crystal & space group & functional & result \\
\hline
LiSbS & P2$_1$/m & PBEsol & isotropic shear modulus μ (Hill approximation) 21.22 GPa; Young's modulus (Voigt–Reuss–Hill average) 51.93 GPa; Poisson's ratio (Voigt–Reuss–Hill average) 0.224; aggregate compressional wave velocity V$_P$ 3.897 km s⁻¹; polycrystalline transverse sound velocity 2.325 km s⁻¹; Debye temperature derived from elastic moduli 270.7 K \\
Cd$_2$SnPbGe$_2$P$_2$As$_2$ & P1 & PET-OMAD-S (machine-learned potential) & isotropic shear modulus μ (Hill approximation) 22.15 GPa; Young's modulus (Voigt–Reuss–Hill average) 58.28 GPa; highest Γ-point phonon frequency of the simulation cell 315.9 cm⁻¹; enthalpy of mixing ΔH$_{mix}$ from the P1 end members CdSnGePAs and CdPbGePAs 1.482 meV/atom; Poisson's ratio (Voigt–Reuss–Hill average) 0.316; aggregate compressional wave velocity V$_P$ 3.605 km s⁻¹ \\
silver scandium fluoride (Ag$_5$ScF$_8$) & C2/m & PET-MAD-S 1.6 (machine-learned potential) & isotropic shear modulus μ (Hill approximation) 7.34 GPa; Young's modulus (Voigt–Reuss–Hill average) 20.96 GPa; Poisson's ratio (Voigt–Reuss–Hill average) 0.427; aggregate compressional wave velocity V$_P$ 3.183 km s⁻¹; polycrystalline transverse sound velocity 1.138 km s⁻¹; Debye temperature derived from elastic moduli 154.7 K \\
sodium beryllium antimonide (NaBeSb) & P$\bar{6}$m2 & LDA & isotropic shear modulus μ (Hill approximation) 20.27 GPa; Young's modulus (Voigt–Reuss–Hill average) 51.67 GPa; c$_{11}$ 130.2 GPa; c$_{12}$ 38.70 GPa; c$_{13}$ 5.62 GPa; c$_{33}$ 44.14 GPa \\
Sr$_4$CdHgP$_2$As$_2$ & Pm & MACE-MPA-0 (machine-learned potential) & isotropic shear modulus μ (Hill approximation) 16.60 GPa; Young's modulus (Voigt–Reuss–Hill average) 42.83 GPa; Poisson's ratio (Voigt–Reuss–Hill average) 0.290; aggregate compressional wave velocity V$_P$ 3.442 km s⁻¹; polycrystalline transverse sound velocity 1.873 km s⁻¹; Debye temperature derived from elastic moduli 198.6 K \\
CaSc2O4 & Fd-3m & MACE-MPA-0+D3(BJ) (machine-learned potential) & isotropic shear modulus μ (Hill approximation) 43.53 GPa; Young's modulus (Voigt–Reuss–Hill average) 117.5 GPa; c$_{11}$ 159.7 GPa; c$_{12}$ 115.7 GPa; c$_{44}$ 68.52 GPa; Poisson's ratio (Voigt–Reuss–Hill average) 0.350 \\
Mg$_3$La$_3$Sc$_3$Cd$_2$In & Imm2 & MACE-MPA-0 (machine-learned potential) & isotropic shear modulus μ (Hill approximation) 21.35 GPa; Young's modulus (Voigt–Reuss–Hill average) 55.79 GPa; highest Γ-point phonon frequency of the simulation cell 206.3 cm⁻¹; enthalpy of mixing ΔH$_{mix}$ from the F$\bar{4}$3m end members MgLaScIn and MgLaScCd 0.714 meV/atom; Poisson's ratio (Voigt–Reuss–Hill average) 0.306; aggregate compressional wave velocity V$_P$ 3.910 km s⁻¹ \\
tantalum tungsten molybdenum carbide (Ta$_2$WMo$_2$C$_5$) & P3m1 & PET-OMat-S (machine-learned potential) & isotropic shear modulus μ (Hill approximation) 189.3 GPa; Young's modulus (Voigt–Reuss–Hill average) 474.7 GPa; c$_{11}$ 560.4 GPa; c$_{12}$ 177.5 GPa; c$_{13}$ 176.1 GPa; c$_{33}$ 727.3 GPa \\